Computed values

formula & space group & system & theory & result \\
\hline
GeSb$_{2}$S$_{4}$ & R3m & +4.5% [11$\bar{2}$0] uniaxial strain, lateral dimensions fixed & rev-vdW-DF2 & mean distance to the nearest neighbour 2.649 Å; shortest distance from S to its first shell of neighbours 2.500 Å; longest distance from S to its first shell of neighbours 2.943 Å \\
15R-SiC & R3m & +2.4% biaxial strain in the (0001) plane, other dimensions held & DFT (PBEsol) & mean distance to the nearest neighbour 1.903 Å; shortest distance from C to its first shell of neighbours 1.900 Å; longest distance from C to its first shell of neighbours 1.924 Å \\
In$_{3}$PSb$_{2}$ & Imm2 & +1.5% [100] uniaxial strain, lateral dimensions fixed & DFT (PBEsol) & mean distance to the nearest neighbour 2.656 Å; shortest distance from Sb to its first shell of neighbours 2.814 Å; longest distance from Sb to its first shell of neighbours 2.833 Å \\
SbI$_{3}$ & - & nanosheet, isotropic in-plane strain of -1.6% & DFT (r2SCAN) & mean distance to the nearest neighbour 3.033 Å; height between the outermost atoms 3.587 Å; shortest distance from Sb to its first shell of neighbours 3.033 Å; longest distance from Sb to its first shell of neighbours 3.033 Å \\